Simulation summary

| crystal | symmetry | functional | remark | formation energy from the elements [eV atom⁻¹] |
|---|---|---|---|---|
| Ti3NbC2N2 | Cmmm | GGA-PBEsol | - | -1.35 |
| orthorhombic SrCaPt2Ga4 | Amm2, no. 38 | GGA-PBEsol | - | -0.76 |
| V2Re | P-3m1 | GGA-PBEsol | - | -0.32 |
| tetragonal Rh4ZnGe2 | P4/mmm, no. 123 | optB88-vdW | doubtful: it includes the strain energy of another functional's geometry | -0.28 |